DFT results

With r2SCAN+rVV10 with HSE06 band edges, we obtain for a lithium atom occupying a magnesium lattice site in La2MgZnTe5 [Cmc2_1] (in the growth that favours it most) a defect formation energy E^f for a mid-gap Fermi level of 0.08 eV.
With r2SCAN with HSE06 band edges, we obtain for a magnesium-site vacancy in wurtz-stannite Cu2MgSiSe4 (in the growth that favours it most) (remark: further charges may be stable) a defect formation energy E^f for a mid-gap Fermi level of 0.43 eV.
With r2SCAN with HSE06 band edges, we obtain for a molybdenum atom occupying a vanadium lattice site in strontium metavanadate [C2/m] (remark: The perfect crystal gains by a distortion that a defect or a carrier set off in another calculation, so it is probably unstable at 0 K, and these numbers are for the undistorted form) an unpaired electron count at charge +1 of 0.00 and an unpaired electron count at charge 0 of 1.
With DFT-r2SCAN, we obtain for the (01-12) surface of B6As [R-3m] (ending in 3 B over As) a theoretical Eg(surface) of 2.12 eV.
Calculations on a (010) slab of ZnBeSe2 [Pmc2_1] (top layer ZnSe, then Be, from the bulk band edges) with DFT-r2SCAN yield an E_vac − E_CBM of 2.86 eV.
Calculations on a cadmium-site vacancy in orthorhombic cadmium diphosphide (in the growth that favours it most) with r2SCAN with HSE06 band edges (remark: further charges may be stable) yield an energy of formation for net charge +2 with the electron chemical potential at the VBM of 3.38 eV, an energy of formation for net charge 0 with the electron chemical potential at the VBM of 3.01 eV, an energy of formation for net charge -1 with the electron chemical potential at the VBM of 3.22 eV and an energy of formation for net charge -2 with the electron chemical potential at the VBM of 3.79 eV.
Calculations on a random alloy of Zn0.938Pt0.062O [P63mc] with DFT-HSE06 (remark: The cell didn't keep the structure that is given, since its atoms moved up to 1.2 Å from their sites, so its values are those of a distorted form) yield a theoretical band gap of 1.51 eV.
Calculations on the (111) surface of CeSb2 [Cmce] (ending in Sb over Ce and Ce) with r2SCAN+rVV10 yield a work function of 3.87 eV.